Crystal, Case, Functional, Remark, ⁶⁷Zn NMR quadrupolar coupling parameter C_Q [MHz]
low-density amorphous InGaZnO₄ (5.53 g/cm³), "Zn atom (bonded to 4 O at 1.93 to 2.09 Å), defect-free, quenched sample 5", HSE06 on r²SCAN geometries, such values missed their lab check; a learned potential made the glass, 18.2